Within r2SCAN meta-GGA, an O atom (bonded to 1 In and 2 Ga; 2.99 Å from the defect) at interstitial H (charge -1; as H on metal; nearest metals In at 1.8 Å, In at 2.8 Å, Ga at 3.0 Å, Zn at 3.2 Å and In at 3.3 Å) in low-density a-InGaZnO4 (ρ = 5.24 g/cm³) (remark: such values missed their lab check; a learned potential made the glass; usually not the lowest form at this charge; includes a lasting rearrangement of the glass) is found to have a quadrupole coupling C_Q of ¹⁷O of 4.59 MHz and a field-gradient asymmetry η of 0.24.
The reaction O-SiH2I* + H → O-SiHI* + H2 (hydrogen abstraction by a radical; following O-H* + SiH2I2 → O-SiH2I* + HI; the grafted Si is bonded to one O of the surface) on hydroxylated α-cristobalite SiO2(101) (single silanols, 4.9 OH/nm²) (1.63 nm² cell) was studied in HSE06-D3(BJ)//r2SCAN+rVV10 (remark: not checked against measurements; no saddle was found), where its overall barrier (largest rise from any state to a later one, desorption included) equals 0.11 eV.